| Formula | Space group | Theory | Remark | Bulk modulus B_0 [GPa] |
|---|---|---|---|---|
| ZrCoGe2Si2 | R3m | DFT-PBEsol | - | 137 |
| BaSrPdAg | #216 | HISS | - | 30 |
| LuAlO₃ | #11 | PET-OMAD-S (machine-learned potential) | - | 117 |
| Li4OBrI | I4mm | SevenNet-l3i5 (machine-learned potential) | doubtful: it relaxed to a cell whose proportions differ from the given one's by over 8% | 11 |
| Y₂Ag₂TeSSe₂ | #8 | MACE-MPA-0 (machine-learned potential) | - | 49 |
| Na₃ClBr₂ | #164 | MACE-MPA-0 (machine-learned potential) | - | 20 |
| Al₄P₂AsSb | #111 | PET-OMAD-S (machine-learned potential) | - | 69 |
| MgCd₄Se₅ | #160 | HISS | - | 54 |